Simulation summary

bixbyite In2O3 (space group Ia-3), Mg on In's site next to a vacancy of O, charge +2, spin 1/2, on the In site with 6 O at a mean 2.19 Å, about C1 symmetry, nucleus: In with 6 O at 2.15 to 2.26 Å, 2.26 Å from the atom with the most spin by DD-PBE0 on HSE06 geometries → C<sub>Q</sub>(¹¹⁵In) 144 MHz, spin density integrated over the atom's Voronoi cell -0.004 electrons
InGaZnO<sub>4</sub> (IGZO) (space group P2/m), Mg-vacancy pair (MgZn–VZn), Ga and Zn ordered in rows, charge -1, spin 1/2, about C1 symmetry, nucleus: In with 6 O at 2.09 to 2.24 Å, 4.73 Å from the atom with the most spin by r2SCAN on HSE06 geometries (remark: this charge is never the stable one) → C<sub>Q</sub>(¹¹⁵In) -190 MHz, spin density integrated over the atom's Voronoi cell 0.000 electrons